r2SCAN meta-GGA run on Sc2Fe3Si (space group P63/mmc), neutral Sc vacancy, Sc-rich finished: E_f (unrelaxed) = 3.75 eV, ΔM_net = 1.1 Bohr magnetons
r²SCAN+U run on BiCoO(AsO4) (space group P-1), (100) surface, ending in BiO over O, from the bulk band edges finished: CBM depth below vacuum = 2.30 eV
HSE06 hybrid DFT run on double perovskite Sr2SmSbO6, Si incorporated on the Sb sublattice (remark: 4f levels left out) finished: E(-/0) - E_VBM = 1.34 eV, E_CBM - E(-/0) = 4.29 eV
HSE06 hybrid DFT run on monoclinic NaBr·2H2O (space group P21/c, monoclinic), Br interstitial finished: E(0/+) - E_VBM = 1.99 eV, E_CBM - E(0/+) = 3.75 eV, E(-/0) - E_VBM = 2.15 eV, E_CBM - E(-/0) = 3.59 eV